DFT results

MgInF5 (Immm); MS0; ΔHf -2.9 eV atom⁻¹
beryllium mercury copper sulfide (BeHgCuS3) (Imm2); DFT-HSE06 (remark: doubtful: it includes the strain energy of another functional's geometry); ΔHf -0.4 eV atom⁻¹
Hg5SSeTe3 (R3m); SOGGA; ΔHf -0.1 eV atom⁻¹
C20H28Cl2O4 (P21/c); rVV10; ΔHf -0.3 eV atom⁻¹
iron mercury oxide (FeHgO) (C2/m), ferromagnetic order; DFT-PBEsol; ΔHf -0.5 eV atom⁻¹
α-BaZrP2O8; SevenNet-0 (machine-learned potential); ΔHf -2.9 eV atom⁻¹
intermetallic HfIrNi (Cmcm); OFR2; ΔHf -0.7 eV atom⁻¹
CoNi3Mn2 (P3m1); N12 (remark: doubtful: it includes the strain energy of another functional's geometry); ΔHf 0.0 eV atom⁻¹
BaSrSbI (R3m); DFT-r2SCAN; ΔHf -1.7 eV atom⁻¹
YScPt2 (P4/mmm); PET-OMAD-S (machine-learned potential); ΔHf -1.2 eV atom⁻¹
ordered W0.25Mo0.75S0.5Se1.5 (P3m1); MACE-MPA-0 (machine-learned potential) (remark: doubtful: it includes the strain energy of another functional's geometry); ΔHf -0.7 eV atom⁻¹
sodium selenide (Na2Se5) (C2/m); DFT-HSE06; ΔHf -0.5 eV atom⁻¹
intermetallic NbW4Cr5 (P4/mmm); DFT-r2SCAN (remark: doubtful: the cells may be in different spin or electronic states, so their differences needn't come from the stated change); ΔHf 0.1 eV atom⁻¹
intermetallic Ru3Co2Al5 (R-3m); DFT (LDA); ΔHf -0.6 eV atom⁻¹
intermetallic RuIn2 (P4/mmm); DFT-r2SCAN; ΔHf -0.2 eV atom⁻¹
intermetallic SrIrRu (Imma); DFT (LDA) (remark: doubtful: it includes the strain energy of another functional's geometry); ΔHf 0.0 eV atom⁻¹